DFT results

Within PBEsol, D022 Al₃Nb (under uniaxial strain of +2% in the [110] direction, other dimensions fixed) is found to have a density of states within about 0.2 eV of the Fermi level of 0.135 states/eV per atom, a Drude plasma energy (mean over directions) of 1.610 eV, a resistivity times mean free path, ρλ (mean over directions) of 68.69 10⁻¹⁶ Ω m², an energy relative to the unstrained cell of 5.961 meV/atom and a uniaxial stress, positive in tension of 5.912 GPa.
NaCl-type YSe (-1% biaxial strain parallel to (001)) was studied in PBE, where its density of states within about 0.2 eV of the Fermi level equals 0.502 states/eV per atom, its mean Fermi velocity equals 8.268 10⁵ m/s, its energy relative to the unstrained cell equals 3.507 meV/atom and its mean in-plane stress, positive in tension equals -2.291 GPa.